{"compound": "HfZrO4 (hafnium zirconate)", "space_group": "Pc, No. 7", "system": "Y_Hf defect, polar orthorhombic phase, Hf and Zr in alternate (001) planes, charge +1, spin 1, about C1 symmetry, nucleus: O with 1 Hf at 2.01 Å, 1 Zr at 2.13 Å and 1 Y at 2.40 Å, 2.36 Å from the atom with the most spin", "method": "r2SCAN on HSE06 geometries", "remark": "a lower, rearranged state exists; the defect's images may have set the spin's place; in a test radical the isotropic part was over 25% off the all-electron value", "isotropic hyperfine interaction with the oxygen-17 nucleus [MHz]": -25.1, "uniaxial hyperfine constant b of the oxygen-17 nucleus (A∥ = a + 2b) [MHz]": -25.3}
{"compound": "aqueous cleavage of the Si-C bond of SiF3-CH=CH2 (a cluster model of a low-k film, as made or after a plasma) by HF", "system": "with 3 extra explicit water molecules and 1 M etchant, via an associative route", "method": "LC-ωPBE-D3(BJ)/SMD//B3LYP-D4", "remark": "this method missed its lab check", "overall free-energy barrier ΔG‡ (25 °C, largest climb from the reactants or any earlier minimum) [kJ mol⁻¹]": 108.2, "common logarithm of the transition-state theory (TST) rate per bond per second in 1 molar etchant at 25 °C": -6.2}
{"compound": "bare Ir(111)", "system": "ordered monolayer of the carboxylic acid C8H8O2 (R-COOH → RCOO* + ½ H2, R = benzyl), 3.93 molecules per nm², 2 per cell", "method": "rev-vdW-DF2", "remark": "this kind of calculation missed its lab check", "height of the monolayer's topmost atom above that of the uncoated surface, excluding hydrogen atoms [angstrom]": 7.0}
{"compound": "bixbyite In2O3", "space_group": "Ia-3", "system": "Te on O's site, net spin 0 μB at charge +4 and 1 μB at charge +3", "method": "r2SCAN", "remark": "it has rearranged away from the named sites; one charge is never the lowest (negative U)", "ΔQ in the one-dimensional configuration coordinate diagram (+4/+3) [amu^½ Å]": 4.06, "largest shift in atomic position between the relaxed +4 and +3 charge states [angstrom]": 0.29}
{"compound": "O interstitial defect in the vicinity of the orthorhombic Hf0.5Zr0.5O2(100)/a-SiO2 interface", "system": "amorphous SiO2 layer, 1.0 Å away from interface 2, bonded to 1 oxygen when the charge is +2, and to 1 hafnium and 1 silicon when it is -2", "method": "HSE06", "remark": "one site in one model; a metastable level; includes a wider rearrangement of the stack; this method missed its lab check; includes rebonding", "vertical +1 → 0 transition level above the valence band maximum of orthorhombic Hf0.5Zr0.5O2 [eV]": 4.72, "energy gained by relaxing the defect in charge state 0 from the geometry of charge state +1 [eV]": 1.89, "vertical 0 → +1 transition level above the valence band maximum of orthorhombic Hf0.5Zr0.5O2 [eV]": 0.21, "energy gained by relaxing the defect in charge state +1 from the geometry of charge state 0 [eV]": 2.62, "ΔQ = (Σ m_i ΔR_i²)^½ between charge states +1 and 0 [amu^½ Å]": 6.8}
{"compound": "tetragonal HfO2:Y,P (P42/nmc, 6.25% Y and 6.25% P relative to all cations)", "system": "fully relaxed, single Hf28Y2P2O64 SQS", "method": "r2SCAN+rVV10", "remark": "the tetragonal cell is distorted, and is tetragonal only on average", "effective coordination number of yttrium": 7.3, "average bond length of Y [angstrom]": 2.301, "effective coordination number of hafnium": 6.4, "average bond length of Hf [angstrom]": 2.122, "effective coordination number of phosphorus": 4.0, "average bond length of P [angstrom]": 1.560}
{"compound": "baddeleyite-type hafnium(IV) oxide", "system": "Lu_Hf-Sn_Hf, charge 0, spin 1/2, about C1 symmetry, nucleus: Lu with 7 O at 2.13 to 2.39 Å, part of the defect, 4.5 Å from the atom with the most spin", "method": "HSE06", "remark": "the isotropic part lacks core polarization", "A_iso(¹⁷⁵Lu) [MHz]": 47.2, "anisotropic ¹⁷⁵Lu hyperfine constant b (A∥ = a + 2b) [MHz]": 13.8}
{"compound": "first transition state in the aqueous cleavage of the Si-O bond of Si(OH)2-O in the ring Si(OH)2O(SiH2O) (a cluster model of strained SiO2) by HF with HCl", "system": "3 further explicit waters, etchant at 1 mol/L, its parts already together, associative path; at this point: Si-F forms", "method": "ωB97M-V/SMD//B3LYP-D4", "WBI(Si–O_leaving)": 0.65, "intrinsic atomic orbital (IAO) charge on the Si center [e]": 1.92, "IAO charge on the leaving O [e]": -1.05, "Si-F Wiberg bond order (forming bond)": 0.11}
{"compound": "rhombohedral lanthanum aluminium oxide", "space_group": "R-3c, No. 167", "system": "Sr_La defect, charge-state-specific ground-state geometry", "method": "DD-r2SCAN", "remark": "rough, as the host's stress is far from linear; the supercell may bias an open shell's anisotropy; not checked against measurements", "lowest eigenvalue of the elastic dipole tensor in charge state 0 (positive for lattice expansion) [eV]": -2.8, "middle principal value of the elastic dipole tensor P_ij at q = 0 (positive = expands the crystal) [eV]": 1.2, "elastic dipole tensor, max. principal value (q = 0, > 0 for expansion) [eV]": 4.4}
{"compound": "zircon (ZrSiO4)", "system": "La_Zr-v_O, charge -2, spin 1/2, about Cs symmetry, nucleus: Zr with 7 O at 2.13 to 2.32 Å, with the most spin", "method": "HSE06", "remark": "hardly checked against measurements for such a metal; the orbital term is left out, and may be large; the isotropic part lacks core polarization", "⁹¹Zr dipolar hyperfine term T (A∥ = a_iso + 2T) [MHz]": -19.2}
{"compound": "MoC", "space_group": "P-6m2", "system": "Au on C's site", "method": "r2SCAN", "remark": "not checked against measurements", "Au impurity formation energy, referenced to bulk Au and diamond [eV]": 8.60}
{"compound": "MgO (magnesium monoxide)", "space_group": "Fm-3m, No. 225", "system": "B_O defect, neutral defect with 3 unpaired electrons", "method": "HSE06", "d(B–Mg) for the 6 closest Mg atoms [angstrom]": 2.21, "stretching force constant between boron and each of its 6 nearest magnesium atoms [eV/Å²]": 5.4}
{"compound": "reaction Ti(N(CH3)2)4(g) + 2 SiH3Cl(g) → TiSi2(s) + 2 HN(CH3)2(g) + 2 CH3NCH2(g) + 2 H2(g) + 2 HCl(g)", "method": "RPBE//rev-vdW-DF2", "remark": "this method missed its lab check, putting depositions too far uphill", "ΔE_el for the reaction [eV]": 3.09, "ΔG at 200 °C with each gas at 1 bar [eV]": -0.24, "ΔG at 300 °C with each gas at 1 bar [eV]": -0.88, "ΔG at 400 °C with each gas at 1 bar [eV]": -1.52}
{"compound": "H interstitial in amorphous In-La-O (In:La = 5:1)", "system": "averaged over sites, E_F = CBM, ½H2 reference", "method": "r2SCAN", "remark": "a learned potential made the glass; not checked against measurements; some of its traps are shallow in r2SCAN, and may ionise in a larger cell", "E_form, charge state -1 [eV]": 0.72}
{"compound": "amorphous Al2O3 film on amorphous InGaZnO4", "system": "Al atom (bonded to 4 O at 1.67 to 1.89 Å; 2.7 Å from the defect's centre; 4.1 Å into the amorphous Al2O3 from the interface) at an O vacancy with added N (charge +5; 1.8 Å into the amorphous Al2O3 from the interface) in a stack", "method": "r2SCAN ΔSCF on HSE06 geometries", "remark": "atoms' shifts narrowly missed their lab check; one small model of the interface; includes a wider rearrangement of the stack; an unsure alignment; atoms move off their sites; the frozen core made Al's shifts 12% off in test molecules", "Al 2p BE shift (reference: mean peak position inside the amorphous Al2O3, defect absent) [eV]": 1.20}
{"compound": "Al0.25Ga0.75N(0001) with an overlayer of Al2O3", "system": "Al atom (bonded to 4 O at 1.74 to 1.85 Å; 3.3 Å from the defect's centre; 4.8 Å into the amorphous Al2O3 from the interface at the Ga face (0001) of Al0.25Ga0.75N) at interstitial H (charge +1; 4.9 Å into the amorphous Al2O3 from the interface at the N face (000-1) of Al0.25Ga0.75N) in a stack", "method": "PBEsol ΔSCF on HSE06 geometries", "remark": "atoms' shifts narrowly missed their lab check; one small model of the interface; the glass has partly ordered; the frozen core made Al's shifts 12% off in test molecules; includes this model's interface dipole", "Al 2p core-level shift relative to the mean binding energy inside defect-free Al0.25Ga0.75N [eV]": 1.86, "Al 2p initial-state shift with respect to the average binding energy in the interior of the Al0.25Ga0.75N without the defect [eV]": 1.11, "screening contribution to the Al 2p core-level shift, referenced to the average inside the Al0.25Ga0.75N without the defect [eV]": 0.75}